Calculated properties

amorphous SiO2 with 4.1 OH groups per square nanometer, reaction O-H* + O-GeCl3* → (O)2GeCl2* + HCl (later ligand exchange; following O-H* + GeCl4 → O-GeCl3* + HCl; the grafted Ge is bonded to one O of the surface), lateral cell area of 1.45 nm²
functional: HSE06-D3(BJ)//r2SCAN+rVV10
remark: r2SCAN+rVV10 missed its lab check on barriers; a higher saddle may lie on the way; one patch of a glass that a learned potential made
activation barrier: 1.33 eV
reverse barrier (from the adsorbed products): 0.90 eV